First-principles data

compound; space group; system; method; remark; result
wurtzite gallium nitride; P6₃mc; Re(Ga) center, charge +1, spin 1/2, about Cs symmetry, nucleus: N with 1 Re at 1.93 Å and 3 Ga at 1.98 to 2.00 Å, 1.93 Å from the atom with the most spin, mean of 2 alike; r2SCAN on HSE06 geometries; in a test radical the isotropic part was over 25% off the all-electron value; "isotropic ¹⁴N hyperfine coupling a 0.91 MHz; axial ¹⁴N hyperfine coupling b (A∥ = a + 2b) 2.44 MHz"
w-aluminum nitride; -; (Ga(Al) + Ca(Al)) complex, charge 0, spin 1/2, about C1 symmetry, nucleus: N with 3 Al at 1.88 to 1.90 Å and 1 Ga at 1.91 Å, 2.85 Å from the atom with the most spin; PBEsol on HSE06 geometries; -; "isotropic ¹⁴N hyperfine coupling a 1.79 MHz; axial ¹⁴N hyperfine coupling b (A∥ = a + 2b) 4.06 MHz; quadrupole coupling eQVzz/h of ¹⁴N 1.37 MHz; net spin on the atom (in its Voronoi cell) 0.076 electrons"